| Crystal | System | Functional | Remark | Result |
|---|---|---|---|---|
| bare W(110) | reaction C4H11OSi* + H2O → SiMe3(OMe) + OH* at a full inhibitor layer of methoxytrimethylsilane (bound by SiMe3(OMe) → SiC4H11O* + ½ H2; 2.7 per nm²), 1.48 nm² cell | r²SCAN+rVV10 | some of the layer's molecules broke further as it was packed | Bader atomic charge of the C atom taking part in the reaction, at the transition state -1.24 e; Bader atomic charge of the H atom taking part in the reaction, at the transition state 0.49 e |
| bare Ru(0001) | reaction Ru(tmm)(CO)3 → Ru(tmm)(CO)2* + CO* (Ru(tmm)(CO)3 = tricarbonyl(trimethylenemethane)ruthenium) at a full inhibitor layer of 1,2,4-triazole (bound by triazole → C2H3N3*; 3.8 per nm²), less one molecule per cell,, 1.57 nm² cell | r²SCAN+rVV10 | the inhibitors move aside, over an unknown barrier | Bader atomic charge of the C atom taking part in the reaction, at the transition state 0.73 e |